Computed values

crystal & symmetry & method & remark & mixing enthalpy (reference states: Li and Y, both in space group P63/mmc) [meV per atom] \\
\hline
LiY$_3$ & No. 194 & r²SCAN-L & doubtful: it includes the strain energy of another functional's geometry & 194.5 \\
LiY & No. 65 & PET-OMat-S (machine-learned potential) & doubtful: the cell and its end members may not have kept one structure & 133.3 \\
Li$_5$Y$_3$ & No. 38 & r²SCAN-L & doubtful: it includes the strain energy of another functional's geometry & 165.4 \\